a free-standing (100) film of 6 cation layers cut from polar orthorhombic (Pca21) HfO2, polar axis c, 1×2 cell, bare, doped with 2 La for Hf and 1 O vacancy per 51 Å² cell, dopants in the second cation layer | PBEsol on r2SCAN+rVV10 geometries (remark: not checked against measurements; includes a move of the O vacancy to the surface) | reaction energy for La doping that consumes hexagonal La2O3 and yields monoclinic HfO2 0.395 eV per La | change in vacuum-level discontinuity on dopant incorporation (surface near the dopants minus remote surface) -0.09 eV